With DFT (PBEsol), we obtain for the (100) surface of KAg2PSe4 in I-42m (6.8 Å film) a valence band maximum below the vacuum level of 4.6 eV. Calculations on $\mathrm{S_{O}}$ (site 8 of 8) in HfTiSi$_2$O$_8$ in Pm, #6 (on 1 of 32 sublattice sites) with DFT (LDA) yield a calculated width of the largest electronic gap close to E$_F$ of 1.882 eV and a calculated E$_{gap}$ (HOMO-LUMO) of 1.882 eV. With DFT (r2SCAN), we obtain for a neutral Fe vacancy (next to 1 Co, 4 Fe and 3 Ni) in Fe6CoNi in R-3m (32-atom cell, from the pure elements) a formation energy E$_f$ of 2.2 eV. With HISS, we obtain for Br substituting for I in a sheet of AcFI2 (1 in 18) an EA of 2.9 eV. With DFT (PBEsol), we obtain for Ta$_4$Ga$_2$N in Pbam, #55 an elastic Debye temperature θ$_D$ of 380.7 K. Calculations on Y$_6$FeSn$_2$ in P$\bar{6}$2m, #189 with PET-OMat-S (machine-learned potential) yield an incompressibility of 51 GPa. With DFT (PBEsol), we obtain for the (001) surface of TaIr in I41/amd (10.4 Å film) an E$_{vac}$ − E$_F$ of 4.5 eV. With PET-OMat-S (machine-learned potential), we obtain for $\mathrm{Rh_{Co}}$ (site 2 of 3) in La$_2$Co$_5$B$_4$ in Fmmm, #69 (on 1 of 15 sublattice sites) a substitutional energy of -0.5 eV. With DD-r²SCANH, we obtain for $\mathrm{Sn_{Al}}$ in silver aluminium diselenide (AgAlSe$_2$) in P$\bar{4}$m2, #115 (on 1 of 8 sublattice sites) (remark: doubtful) a calculated width of the largest electronic gap close to E$_F$ of 0.764 eV. Experiment gives undoped AgAlSe2 (chalcopyrite, I-42d) a band gap of 2.55 eV. Calculations on $\mathrm{V_{Cd}}^{×}$ in a sheet of CdAt$_2$ (At-rich environment, 36 atoms per supercell) with DFT (r2SCAN) yield a formation energy E$_f$ of 0.9 eV. Calculations on $\mathrm{Sr_{i}}^{×}$ in LiSrCrF$_6$ in P312, #149 (supercell of 27 atoms) with MS-B86bl yield a total spin moment per cell of 11 μ_B and a largest single-site spin moment (m$_{max}$) of 3.742 μ_B. With DFT (r2SCAN), we obtain for AuAg$_2$SiSe$_4$ in I$\bar{4}$2m, #121 a cell parameter a of 5.834 angstrom and a unit-cell parameter c of 11.68 angstrom. With r²SCAN+SOC, we obtain for $\mathrm{V_{Te}}^{×}$ (site 1 of 2) in Hf$_3$SSe$_3$Te$_2$ in P3m1, #156 (supercell of 36 atoms) an average DOS within approximately ±0.4 eV of the Fermi level of 0.256 states/eV per atom. Calculations on TiVCl6 in C2/m with HSE06+D3(BJ) yield a calculated width of the largest electronic gap close to E$_F$ of 1.399 eV, a calculated E$_{gap}$ (HOMO-LUMO) of 1.399 eV and a largest single-site spin moment (m$_{max}$) of 2.324 μ_B. With r²SCAN0, we obtain for Sr$_4$PbO$_5$ in I4, #79 a calculated width of the largest electronic gap close to E$_F$ of 4.722 eV and a calculated E$_{gap}$ (HOMO-LUMO) of 4.722 eV. With DFT (r2SCAN), we obtain for $\mathrm{Br_{Te}}$ (next to 2 Be and 2 Zn) in BeZn$_3$Te$_4$ in P$\bar{4}$m2, #115 (on 1 of 16 sublattice sites) a cell parameter a of 4.241 angstrom, a unit-cell parameter c of 12.06 angstrom, a mean dopant–neighbour distance over the 4 closest atoms of 2.657 angstrom and a ΔV$_{atom}$/V$_{atom}$ of 0.266 %. With r²SCAN+rVV10, we obtain for $\mathrm{Fe_{Cr}}$ in CrAu$_6$In in P4/mmm, #123 (on 1 of 4 sublattice sites) (remark: not the ground state) a total spin moment per cell of 15.87 μ_B and a largest single-site spin moment (m$_{max}$) of 3.978 μ_B. Calculations on an isolated sheet of V$_2$MnBr$_6$ in C2/m, #12 (1 monolayer) with optB86b-vdW (remark: not the ground state) yield a magnetic moment per atom of 1.2 μB/atom. Calculations on Cu5Hg2Ga in Fmmm with PET-OMAD-S (machine-learned potential) (remark: doubtful) yield an average volume per atom of 14 Å^3/atom. With DFT (LDA), we obtain for Nb$_4$VIr$_5$ in P4/mmm, #123 an average DOS within approximately ±0.2 eV of the Fermi level of 0.913 states/eV per atom. Calculations on the (100) surface of Cs$_2$SnCl$_4$Br$_2$ in I4/mmm, #139 (film 11.3 angstroms in thickness) with N12 yield a valence band maximum below the vacuum level of 6.7 eV. With r²SCAN+rVV10, we obtain for Mo-site Mn in RbMo3S3 in P63/m (8.33% Mn substitution) (remark: doubtful: the moment doesn't fit the electron count, so bands are partly filled on this k-mesh) a total spin moment per cell of 1.667 μ_B and a largest single-site spin moment (m$_{max}$) of 2.586 μ_B. With BEEF-vdW, we obtain for the (11$\bar{2}$0) surface of Ba$_2$Pt$_6$GaAs in R$\bar{3}$m, #166 (film 10.0 angstroms in thickness) an average DOS within approximately ±0.2 eV of the Fermi level of 0.512 states/eV per atom. With DFT (PBEsol), we obtain for N substituting for S (site 5 of 7) in Cd2Zn5S7 in R3m (1 in 21) a substitutional energy of 3.4 eV. With DFT (r2SCAN), we obtain for a slab cut parallel to the (0001) plane of Pt$_3$Au$_2$ (approx. thickness: 12 Å, orientation: {111} (parent cubic basis), substitution: Cu for outermost Pt) an average DOS within approximately ±0.2 eV of the Fermi level of 0.353 states/eV per atom. Calculations on $\mathrm{Cu_{Ga}}$ in zinc-blende gallium monophosphide (on 1 of 27 sublattice sites) with MS0 (remark: doubtful: it includes the strain energy of another functional's geometry) yield a substitutional energy of 2.3 eV. Calculations on W2CrTeO12 in P1 with DFT (PBEsol) yield a calculated width of the largest electronic gap close to E$_F$ of 1.771 eV and a calculated E$_{gap}$ (HOMO-LUMO) of 1.771 eV. With DFT (PBEsol), we obtain for $\mathrm{C_{i}}^{×}$ in Ba$_2$LaTi$_2$O$_7$ in I4/mmm, #139 (supercell of 24 atoms) an average DOS within approximately ±0.4 eV of the Fermi level of 0.158 states/eV per atom. With DFT (r2SCAN), we obtain for Y$_2$FeIr$_4$P$_3$ in P$\bar{4}$m2, #115 an average DOS within approximately ±0.4 eV of the Fermi level of 0.282 states/eV per atom, a degree of spin polarisation around E$_F$ of -0.28 % and a largest single-site spin moment (m$_{max}$) of 2.769 μ_B. With DFT (PBEsol), we obtain for $\mathrm{C_{i}}^{×}$ in Hf$_5$Nb$_3$CN$_7$ in Pm, #6 (32 atoms per supercell, pure elements as reference) a formation energy E$_f$ of 5.0 eV. With HLE16, we obtain for the (110) surface of KIn$_2$ClBr$_2$ in I4/mmm, #139 (film 12.9 angstroms in thickness) a valence band maximum below the vacuum level of 5.8 eV. With DFT (r2SCAN), we obtain for Ga substituting for Si in Co2AlSi2 in P-3m1 (1 in 18) a cell parameter a of 3.899 angstrom, a unit-cell parameter c of 4.597 angstrom, a mean dopant–neighbour distance over the 11 closest atoms of 2.583 angstrom and a ΔV$_{atom}$/V$_{atom}$ of 0.607 %.